Cu3Au-type PdCu₃, (100)-oriented surface, terminated by 2 Cu over PdCu | r²SCAN | work function: 4.56 eV
La4V5Si4O22 (space group C2/m), (010) surface, ending in half a plane of V2O12 over La4V3Si4O10 | r²SCAN | work function: 4.09 eV